a (001)-oriented strontium gallium tantalate surface in I4/m, no. 87 (outermost layer GaTaO4, subsurface Sr2O2, from the bulk band edges) was studied in r2SCAN meta-GGA, where its electron affinity equals 1.9 eV.
Within r2SCAN with HSE06 band edges, a sodium-on-magnesium antisite defect (Na_Mg) in Na2MgSi5O12 in P2/c, no. 13 (defect formation energy minimized over growth conditions) (remark: further charges may be stable) is found to have a formation energy with the Fermi level at midgap of 0.29 eV.
Within r2SCAN with HSE06 band edges, a missing oxygen atom (V_O) in BaSr4Au2O8 in I4/mmm, no. 139 (remark: further charges may be stable) is found to have an emission FWHM at 300 K for electron capture in charge state +1 of 0.53 eV.
Within HSE06 hybrid DFT, tin-site aluminum (Al_Sn) in NASICON NaSn2(PO4)3 in R-3c, no. 167 (remark: further charges may be stable) is found to have an acceptor ionization energy (0/−1) of 0.75 eV and a (0/−1) acceptor level below the conduction band of 4.61 eV.
Lithium-site cobalt (Co_Li) in Li3TlTiS4 in P-43m, no. 215 (defect formation energy minimized over growth conditions) was studied in r2SCAN+rVV10 with HSE06 band edges (remark: further charges may be stable), where its energy of formation for net charge +4 with the electron chemical potential at the VBM equals -1.08 eV, its energy of formation for net charge +3 with the electron chemical potential at the VBM equals -0.52 eV, its energy of formation for net charge +2 with the electron chemical potential at the VBM equals -1.28 eV, its energy of formation for net charge +1 with the electron chemical potential at the VBM equals -1.44 eV, its energy of formation for net charge 0 with the electron chemical potential at the VBM equals 0.44 eV and its energy of formation for net charge -1 with the electron chemical potential at the VBM equals 3.85 eV.
Ti5S8 in C2/m, no. 12 was studied in r2SCAN meta-GGA, where its average volume per atom equals 18 Å3/atom.
Within r2SCAN meta-GGA, a neutral missing scandium atom (V_Sc) in Sc3P2 in Pnma, no. 62 (Wyckoff position 4c at (0.36, 0.25, 0.93), Sc-rich limit) is found to have an energy of formation of 2.1 eV.
Within r2SCAN+rVV10 on a learned potential's paths, magnesium diffusing interstitially in MgCdTe2 in R3m, no. 160 (ion charge: 2, path: the easiest that leads in all three directions) is found to have an activation energy for migration in all three dimensions of 0.86 eV.
CrTaS4 in P2/m, no. 10 was studied in HSE06 hybrid DFT, where its computed bandgap in the monolayer limit equals 0.46 eV.
Within r2SCAN meta-GGA, a (001)-oriented Sr4Zn3Al surface in Pmm2, no. 25 (outermost layer Sr, subsurface Zn, Zn, Sr and Sr) is found to have an E_vac − EF of 2.2 eV.
a (001)-oriented NaY(PO4)F surface in C2/m, no. 12 (outermost layer a half layer of Na2O2, subsurface PO, from the bulk band edges) was studied in r2SCAN meta-GGA, where its electron affinity equals 0.5 eV.
Within r2SCAN meta-GGA, a (11-20)-oriented Ba3Sc2HfO9 surface in P-3m1, no. 164 (outermost layer a half layer of O, subsurface Ba3Sc2HfO3) is found to have an average surface stress (fxx + fyy)/2 (positive in tension) of -0.2 N/m.
S on N's site in Ca5Si2N6 in C2/m (site 4i at 0.36 0 0.07, in the growth that favours it most) was studied in r2SCAN with HSE06 band edges, where its formation energy with the Fermi level at midgap equals 2.00 eV.
Within r2SCAN meta-GGA, the (010) surface of BaAl2O4 in P212121 (ending in 2 Al over 2 O, from the bulk band edges) is found to have a VBM depth below vacuum of 6.6 eV.
a (102)-oriented Ti4ZnGa3 surface in Fmmm, no. 69 (outermost layer Ti4ZnGa3, subsurface Ti4ZnGa3) was studied in r2SCAN meta-GGA, where its E_vac − EF equals 4.2 eV.
Within r2SCAN+rVV10, a (101)-oriented C2H3KS3 surface in P21/c, no. 14 (outermost layer H, subsurface H (out of CH), CH (out of KCHS), S, S, KS (out of KCHS), C (out of CH) and H, from the bulk band edges) is found to have an electron affinity of 2.8 eV.
a (100)-oriented SrIrIn2 surface in Cmcm, no. 63 (outermost layer SrIrIn2, subsurface SrIrIn2) was studied in r2SCAN meta-GGA, where its average surface stress (fxx + fyy)/2 (positive in tension) equals 0.8 N/m.
Aluminum-site silicon (Si_Al) in Ag2Al2TeS3 in C2, no. 5 was studied in r2SCAN with HSE06 band edges (remark: further charges may be stable), where its (+1/−1) transition level above the valence band equals 2.15 eV and its (+1/−1) transition level below the conduction band equals 0.45 eV.
a (711)-oriented Ta5S8 surface in C2/m, no. 12 (outermost layer 4 S, subsurface 5 Ta) was studied in r2SCAN+rVV10, where its surface energy equals 1.1 J/m².
Within HSE06 hybrid DFT, a (111)-oriented Heusler Ru2TiSi surface (outermost layer Ru, subsurface Si, from the bulk band edges) is found to have a VBM depth below vacuum of 3.9 eV.
a (011)-oriented MgCo2(PO4)2 surface in P21/c, no. 14 (outermost layer O, subsurface Co, O, P and O, from the bulk band edges) was studied in HSE06 hybrid DFT, where its electron affinity equals 3.0 eV.
Within r2SCAN meta-GGA, a (101)-oriented FeB-type EuCu surface (outermost layer Eu, subsurface Eu and Cu) is found to have an E_vac − EF of 2.3 eV.
Within HSE06 hybrid DFT, a defect pair of silicon-site boron and silicon-site gallium (B_Si–Ga_Si) in alpha-quartz silica (remark: the host may rearrange around B_Si–Ga_Si(0); shallow levels aren't counted) is found to have a highest stable charge state of 0 e.
Within PBE0, a defect pair of lanthanum-site strontium and lanthanum-site strontium (Sr_La–Sr_La) in hexagonal lanthanum oxide (remark: the host may rearrange around Sr_La–Sr_La(0)) is found to have an E_bind for (Sr_La–Sr_La)× from Sr_La× + Sr_La× (isolated defects minus complex) of 1.37 eV.
The (11-1) surface of Ni3Mo2O8(TeO3) in C2/m (ending in O over O and O) was studied in r2SCAN+U, where its outward shift δz of outer O atoms with respect to mid-slab equals 0.03 angstrom.
Within r2SCAN with HSE06 band edges, Si vacancy in Cu2BeSiSe4 in I-42m (remark: further charges may be stable) is found to have a number of unpaired spins in charge state +2 of 0.00, a number of unpaired spins in charge state +1 of 1, a number of unpaired spins in charge state -1 of 3, a number of unpaired spins in charge state -2 of 2 and a number of unpaired spins in charge state -4 of 0.00.
Within r2SCAN+rVV10 with HSE06 band edges, arsenic-site carbon (C_As) in Cd2Ge2As3P in C2, no. 5 (Wyckoff 4c, x = 0.25, y = 0.26, z = 0.72) is found to have an acceptor ionization energy (0/−1) of 0.02 eV and a (0/−1) acceptor level below the conduction band of 0.80 eV.
Within r2SCAN+rVV10 with HSE06 band edges, a missing indium atom (V_In) in CdInAsS in R3m, no. 160 (defect formation energy minimized over growth conditions) (remark: further charges may be stable) is found to have a formation energy with the Fermi level at midgap of 2.23 eV.
Within r2SCAN meta-GGA, a (101)-oriented pentatungsten trisilicide surface in I4/mcm, no. 140 (outermost layer W, subsurface Si) is found to have an outward shift δz of outer W atoms with respect to mid-slab of -0.43 angstrom.
A neutral missing copper atom (V_Cu) in Zr2Cu2In in P42/mnm, no. 136 (in the copper-rich limit) was studied in r2SCAN meta-GGA, where its energy of formation equals 1.3 eV.
Within DD-RSH-CAM, interstitial Mg in 3C-SiC in F-43m (remark: further charges may be stable) is found to have a (+2/+1) double donor level above the valence band of 2.29 eV, a (+2/+1) double donor level below the conduction band of 0.17 eV and a donor ionization energy (+1/0) of 0.04 eV.
C on F's site in Sc2CF2 in P-3m1 was studied in r2SCAN+rVV10 with HSE06 band edges (remark: further charges may be stable), where its number of unpaired spins in charge state +3 equals 0.00, its number of unpaired spins in charge state +2 equals 1, its number of unpaired spins in charge state +1 equals 0.00 and its number of unpaired spins in charge state -3 equals 0.00.